Calculated properties

| Crystal | System | Functional | Remark | Share of the assigned vibration in the band [%] |
|---|---|---|---|---|
| OH-terminated α-cristobalite SiO<sub>2</sub>(101) with 4.9 single Si-OH groups per nm² | band of the bend of OH bonded to Si (mixed with the Si-O stretch of OH bonded to Si; motion of the slab's own bonds; the lower in wavenumber of 2 such; 2 modes per cell) at the reacting site after the step Hf-O-H* + HfCl4 → Hf-O-HfCl3* + HCl (earlier: HfCl4 binds at O-H and loses Cl as HCl, then H2O replaces the grafted group's Cl with OH, releasing HCl (three times)), slab model with a cell area of 1.6 nm² | r²SCAN+rVV10 | the product may have lower forms | 65 |
| hydroxylated α-Al2O3(0001), with 15.3 bridging OH per nm² | band of the twist of CH2 bonded to two C (mixed with the wag of CH2 bonded to two C; C-C stretch of CH2 bonded to two C; the higher in wavenumber of 2 such; 2 modes per cell) at the reacting site after the step Ru(chd)(CO)3 → Ru(chd)(CO)2* + CO (chd = 1,3-cyclohexadiene), 1.4 nm² cell | r²SCAN+rVV10 | the product may have lower forms | 35 |